{"compound": "gas-phase dissociative ionization e⁻ + GeHMe3 → GeMe3⁺ + H + 2 e⁻", "method": "CCSD(T)//ωB97X-D3(BJ)", "remark": "not checked against measurements", "0 K thermochemical threshold energy [eV]": 10.00}
{"compound": "gas-phase dissociative ionization e⁻ + GaMe(NHMe) → GaMe⁺ + NHMe + 2 e⁻", "method": "B2GP-PLYP-D3(BJ)//ωB97X-D3(BJ)", "remark": "not checked against measurements", "0 K thermochemical threshold energy [eV]": 9.63}
{"compound": "gas-phase dissociative electron attachment e⁻ + Co(CO)(NO)(NCMe) → Co(CO)(NCMe) + NO⁻", "system": "NCMe: acetonitrile", "method": "ωB97M-V//ωB97X-D3(BJ)", "remark": "not checked against measurements; the double hybrid and the other functionals disagree; spin-contaminated", "0 K thermochemical threshold energy [eV]": 1.37}
{"compound": "polar dissociation of an isolated SiH(NH2) molecule to SiH⁺ and NH2⁻ by electron impact", "method": "B2GP-PLYP-D3(BJ)//ωB97X-D3(BJ)", "remark": "not checked against measurements", "0 K thermochemical threshold energy [eV]": 11.68}
{"compound": "the gas-phase dissociative ionization e⁻ + InHBr2 → InBr2⁺ + H + 2 e⁻", "method": "CCSD(T)//ωB97X-D3(BJ)", "remark": "not checked against measurements", "0 K thermochemical threshold energy [eV]": 10.61}
{"compound": "the gas-phase ion-pair formation e⁻ + TaF(OH) → TaF⁺ + OH⁻ + e⁻", "method": "CCSD(T)//ωB97X-D3(BJ)", "remark": "not checked against measurements; a ground state's spin is unsure", "0 K thermochemical threshold energy [eV]": 11.33}
{"compound": "gas-phase dissociative electron attachment e⁻ + BMe2(AsH3) → BMe2⁻ + AsH3", "method": "r2SCAN-D4//ωB97X-D3(BJ)", "remark": "not checked against measurements; the neutral has a lower form", "0 K thermochemical threshold energy [eV]": 0.70}
{"compound": "gas-phase dissociative electron attachment e⁻ + GaH(NMe2)2 → GaH(NMe2) + NMe2⁻", "method": "PBE0-D3(BJ)//ωB97X-D3(BJ)", "remark": "not checked against measurements", "0 K thermochemical threshold energy [eV]": 2.64}